| Crystal | Case | Theory | Remark | Result |
|---|---|---|---|---|
| Si–N bond cleavage in SiF3-N(CH3)SiH3 (a cluster model of SiCN) by F⁻ in aqueous solution | 3 additional explicit water molecules, 1 M etchant, associative mechanism | r2SCAN-D4/SMD//B3LYP-D4 | this method missed its lab check | G_rel of the reactant complex (RC) at 25 °C, with the infinitely separated reactants set to zero 33.2 kJ/mol; G_rel of the 1st intermediate (adduct, T = 25 °C, referenced to separated reactants) -21.8 kJ/mol; Gibbs free energy change ΔG on going from the separated reactants to the second TS (Si–O bond formation) at 25 °C 9.6 kJ/mol; Gibbs free energy of the second intermediate (adduct) relative to the separated reactants at 25 °C 3.7 kJ/mol; Gibbs free energy change at 25 °C from the separated reactants to the third transition state (2 H transfers) -0.3 kJ/mol; Int3 adduct free energy vs. free reactants (25 °C) -57.2 kJ/mol |
| the aqueous cleavage of the Ga-O bond of GaF2(H2O)-OGa(OH)2(H2O) (a cluster model of Ga2O3) by HF with H3O⁺ | 3 further explicit waters, etchant at 1 mol/L, its parts already together, a path on which the metal first binds the new group | ωB97M-V/SMD//B3LYP-D4 | this method missed its lab check; includes the metal's uptake of water; the metal may hold too few waters; forms with a further bridge, which can be much lower, were left out | G_rel of the reactant complex (RC) at 25 °C, with the infinitely separated reactants set to zero -65.6 kJ/mol; Gibbs energy of activation for TS1 measured from the separated reactants (Ga-F formation and H transfer, 25 °C) -50.5 kJ/mol; ΔG(INT1) at 25 °C relative to separated reactants (scissile bond intact, incoming non-water ligand coordinated to the metal) -83.9 kJ/mol; relative free energy of the second transition structure (H transfer) at 25 °C, with the sum of the isolated reactants set to zero -37.7 kJ/mol; G_rel of intermediate 2 after coordination of a new non-water ligand to the metal and before bond cleavage (25 °C, reference: separated reactants) -42.3 kJ/mol; Gibbs free energy of TS3 (Ga-O bond cleavage and H transfer) relative to the separated reactants at 25 °C -36.1 kJ/mol |
| the aqueous cleavage of the Si-C bond of SiF3-CH2NH2 (a cluster model of a low-k film, as made or after a plasma) by acid hydrolysis with H3O⁺ | 3 further explicit waters, etchant at 1 mol/L, associative path | DLPNO-CCSD(T)/CBS//B3LYP-D4 plus ωB97M-V/SMD solvation | this method missed its lab check | G_rel of the reactant complex (RC) at 25 °C, with the infinitely separated reactants set to zero -16.4 kJ/mol; Gibbs energy of the first transition state relative to the separated reactants (2 Si-O bonds form, 25 °C) 4.2 kJ/mol; free energy of the adduct intermediate relative to the isolated reactants at 25 °C -28.9 kJ/mol; ΔG of TS2 vs. separated reactants (Si–C cleavage + H transfer, 25 °C) 95.8 kJ/mol; G_rel of the product complex (25 °C, reference: infinitely separated reactants) -139.6 kJ/mol |
| Si–Ge bond cleavage in Si(GeH3)(OH)2-GeH3 (a cluster model of SiGe) by F⁻ in aqueous solution | 6 additional explicit water molecules, 1 M etchant, associative mechanism | PBE0-D3(BJ)/SMD//B3LYP-D4 | this method missed its lab check | G_rel of the reactant complex (RC) at 25 °C, with the infinitely separated reactants set to zero -1.9 kJ/mol; G(TS1) − G(separated reactants) for Si–F formation at 25 °C 35.7 kJ/mol; G_rel of the 1st intermediate (adduct, T = 25 °C, referenced to separated reactants) 19.1 kJ/mol; Gibbs free energy of TS2 (Si–Ge bond cleavage) relative to the separated reactants at 25 °C 28.7 kJ/mol; ΔG of the second intermediate vs. separated reactants (bond broken, new group bound to the center, 25 °C) 2.8 kJ/mol; ΔG(separated reactants → H-transfer TS3) at 25 °C 8.8 kJ/mol |
| wet-etch reaction in which liquid water breaks the Ge-Ge bond of germanium modeled as a GeH2(GeH3)-GeH3 cluster | +6 explicit H2O, pure H2O, direct, no adduct | ωB97M-V/C-PCM//B3LYP-D4 | this method missed its lab check | G_rel of the reactant complex (RC) at 25 °C, with the infinitely separated reactants set to zero 36.5 kJ/mol; Gibbs free energy of the intermediate (bond cleaved, new group on the central atom) relative to the separated reactants at 25 °C 175.6 kJ/mol; G_rel of the product complex (25 °C, reference: infinitely separated reactants) 53.2 kJ/mol |
| aqueous cleavage of the B-O bond of [BF3-OH]⁻ by HF with H3O⁺ | 1 M pre-complexed etchant, +3 explicit H2O, direct reaction, no adduct formed | ωB97M-V/SMD//B3LYP-D4 | this method missed its lab check | G_rel of the reactant complex (RC) at 25 °C, with the infinitely separated reactants set to zero -5.9 kJ/mol |
| breaking of the Si-N bond by HF2⁻(aq) in SiN_x modeled as the cluster Si(NH2)2(OH)-NHSiH3 | no added explicit water, 1 mol L⁻¹ etchant, associative reaction path | ωB97M-V/C-PCM//B3LYP-D4 | this method missed its lab check; with so few waters the separated reactants lie too high, so the etchant seems too reactive | G_rel of the reactant complex (RC) at 25 °C, with the infinitely separated reactants set to zero 8.7 kJ/mol; G(TS1) − G(separated reactants) for Si–F formation at 25 °C 63.4 kJ/mol; G_rel of the 1st intermediate (adduct, T = 25 °C, referenced to separated reactants) -8.7 kJ/mol; relative free energy of the second transition structure (H transfer) at 25 °C, with the sum of the isolated reactants set to zero 57.7 kJ/mol; Gibbs free energy of the second intermediate (adduct) relative to the separated reactants at 25 °C 22.8 kJ/mol; G_rel of the product complex (25 °C, reference: infinitely separated reactants) -33.8 kJ/mol |
| aqueous Ge(OH)3-SiH3 + NH2O⁻ reaction (Ge–Si cleavage, SiGe cluster model) | 3 additional explicit water molecules, 1 M etchant, associative mechanism | r2SCAN-D4/SMD//B3LYP-D4 | this method missed its lab check | G_rel of the reactant complex (RC) at 25 °C, with the infinitely separated reactants set to zero -19.0 kJ/mol; G(TS1) − G(separated reactants) for Ge–O formation at 25 °C -5.9 kJ/mol; G_rel of the 1st intermediate (adduct, T = 25 °C, referenced to separated reactants) -6.5 kJ/mol; Gibbs free energy of TS2 (Ge–Si bond cleavage) relative to the separated reactants at 25 °C 86.9 kJ/mol; ΔG of the second intermediate vs. separated reactants (bond broken, new group bound to the center, 25 °C) 75.1 kJ/mol; ΔG(separated reactants → H-transfer TS3) at 25 °C 68.0 kJ/mol |
| F⁻-induced Si–Si bond scission in the silicon model cluster SiH(SiH3)2–SiH3 in water | microsolvated by 6 additional H2O, c(etchant) = 1 mol/L, direct path without an adduct | LC-ωPBE-D3(BJ)/SMD//B3LYP-D4 | this method missed its lab check | G_rel of the reactant complex (RC) at 25 °C, with the infinitely separated reactants set to zero 27.8 kJ/mol; Gibbs free energy of the intermediate (bond cleaved, new group on the central atom) relative to the separated reactants at 25 °C 122.7 kJ/mol; Gibbs free energy of TS2 (Si–O bond formation and 2 H transfers) relative to the separated reactants at 25 °C 132.1 kJ/mol; G_rel of the product complex (25 °C, reference: infinitely separated reactants) -6.6 kJ/mol |
| the aqueous cleavage of the Si-N bond of Si(NH2)(OH)2-NHSiH3 (a cluster model of silicon nitride) by water (helped by NH3) | 3 further explicit waters, etchant at 1 mol/L, associative path | LC-ωPBE-D3(BJ)/SMD//B3LYP-D4 | this method missed its lab check | G_rel of the reactant complex (RC) at 25 °C, with the infinitely separated reactants set to zero 26.6 kJ/mol; Gibbs energy of activation for TS1 measured from the separated reactants (Si-O formation and H transfer, 25 °C) 48.3 kJ/mol; G_rel of the 1st intermediate (adduct, T = 25 °C, referenced to separated reactants) 21.6 kJ/mol; Gibbs free energy of the second intermediate (adduct) relative to the separated reactants at 25 °C -2.4 kJ/mol; ΔG(separated reactants → H-transfer TS3) at 25 °C 37.2 kJ/mol; Int3 adduct free energy vs. free reactants (25 °C) 30.5 kJ/mol |
| Ge–H bond cleavage in the germanium cluster model GeH2(GeH3)-H by NH2O⁻ in aqueous solution | 3 additional explicit water molecules, 1 M etchant, associative mechanism | LC-ωPBE-D3(BJ)/SMD//B3LYP-D4 | this method missed its lab check | G_rel of the reactant complex (RC) at 25 °C, with the infinitely separated reactants set to zero 25.5 kJ/mol; Gibbs energy of activation for TS1 measured from the separated reactants (Ge-O formation and H transfer, 25 °C) 93.8 kJ/mol; G_rel of the 1st intermediate (adduct, T = 25 °C, referenced to separated reactants) 85.9 kJ/mol; ΔG of the second intermediate vs. separated reactants (bond broken, new group bound to the center, 25 °C) 116.4 kJ/mol; ΔG(separated reactants → H-transfer TS3) at 25 °C 127.2 kJ/mol; G_rel of the product complex (25 °C, reference: infinitely separated reactants) 30.9 kJ/mol |
| aqueous cleavage of the B-O bond of BF2-OSi(OH)3 (a cluster model of borosilicate glass) by HO2⁻ (keeping its O-O bond) | 3 additional explicit water molecules, 1 M etchant, associative mechanism | LC-ωPBE-D3(BJ)/SMD//B3LYP-D4 | this method missed its lab check | G_rel of the reactant complex (RC) at 25 °C, with the infinitely separated reactants set to zero -24.3 kJ/mol; G_rel of the 1st intermediate (adduct, T = 25 °C, referenced to separated reactants) -113.8 kJ/mol; Gibbs free energy of the second intermediate (adduct) relative to the separated reactants at 25 °C -46.5 kJ/mol; G_rel of the product complex (25 °C, reference: infinitely separated reactants) -101.8 kJ/mol |
| aqueous SiF3-OSiH3 + H3PO4 reaction (Si–O cleavage, SiO2 cluster model) | 2 additional explicit water molecules, 1 M etchant, associative mechanism | ωB97M-V/C-PCM//B3LYP-D4 | this method missed its lab check | G_rel of the reactant complex (RC) at 25 °C, with the infinitely separated reactants set to zero 29.2 kJ/mol; G_rel of the 1st intermediate (adduct, T = 25 °C, referenced to separated reactants) 14.4 kJ/mol; Gibbs free energy change ΔG on going from the separated reactants to the second TS (Si–O bond formation) at 25 °C 41.5 kJ/mol; Gibbs free energy of the second intermediate (adduct) relative to the separated reactants at 25 °C 23.2 kJ/mol; Int3 adduct free energy vs. free reactants (25 °C) 26.2 kJ/mol; Gibbs free energy of the fourth transition state (H transfer) relative to the separated reactants at 25 °C 44.0 kJ/mol |
| the aqueous oxidation of the Si-C bond of Si(OSiH3)2(OH)-CH3 (a cluster model of a low-k organosilicate) by HO2⁻ | 3 further explicit waters, etchant at 1 mol/L, multistep oxidation | ωB97M-V/SMD//B3LYP-D4 | this method missed its lab check | G_rel of the reactant complex (RC) at 25 °C, with the infinitely separated reactants set to zero -6.6 kJ/mol; G(TS1) − G(separated reactants) for Si–O formation at 25 °C 35.8 kJ/mol; free energy of the adduct intermediate relative to the isolated reactants at 25 °C 22.0 kJ/mol; G_rel of the product complex (25 °C, reference: infinitely separated reactants) -343.5 kJ/mol |
| the aqueous cleavage of the Si-O bond of Si(CH2NH2)(OH)2-OSiH3 (a cluster model of a low-k film or a silane's monolayer) by F⁻ | 3 further explicit waters, etchant at 1 mol/L, associative path | LC-ωPBE-D3(BJ)/SMD//B3LYP-D4 | this method missed its lab check | G_rel of the reactant complex (RC) at 25 °C, with the infinitely separated reactants set to zero 17.6 kJ/mol; G(TS1) − G(separated reactants) for Si–F formation at 25 °C 40.2 kJ/mol; free energy of the adduct intermediate relative to the isolated reactants at 25 °C 36.1 kJ/mol; Gibbs free energy of TS2 (Si–O bond cleavage) relative to the separated reactants at 25 °C 66.4 kJ/mol; G_rel of the product complex (25 °C, reference: infinitely separated reactants) 35.3 kJ/mol |
| aqueous Ti(OH)3-OTi(OH)3 + HF reaction (Ti–O cleavage, TiO2 cluster model) | with 4 extra explicit water molecules and 1 M etchant, route where the new group first attaches to the metal | LC-ωPBE-D3(BJ)/SMD//B3LYP-D4 | this method missed its lab check; includes the metal's uptake of water; the metal may hold too few waters; forms with a further bridge, which can be much lower, were left out | G_rel of the reactant complex (RC) at 25 °C, with the infinitely separated reactants set to zero 2.7 kJ/mol; G(TS1) − G(separated reactants) for Ti–F formation at 25 °C 15.8 kJ/mol; free energy at 25 °C of the intermediate with the bond unbroken and a new non-aqua ligand on the metal centre, relative to the isolated reactants -35.4 kJ/mol; Gibbs free energy of TS2 (Ti–O bond cleavage) relative to the separated reactants at 25 °C -2.8 kJ/mol; G_rel of the product complex (25 °C, reference: infinitely separated reactants) -3.2 kJ/mol |